Computed values

Calculations on a neutral S interstitial (S_i) in SnPtSSe3 [P3m1] (24-atom supercell, referenced to the pure elements) with SevenNet-l3i5 (machine-learned potential) (remark: doubtful: it includes the strain energy of another functional's geometry) yield a formation energy of 1.80 eV.

With PBEsol, we obtain for MgZn3O4(010) surface [Cm] (4.9 Å slab) an ionization potential (IP) of 5.84 eV.